Calculated properties

[optB88-vdW] Cd1 La1 P1 S1 in R-3m (remark: doubtful: the differences between the cells may be largely numerical noise or rounding): m_e* = 0.16 m₀
[DFT (r2SCAN)] O7 Ti2 Tl2 in C2/m: m_e* = 0.77 m₀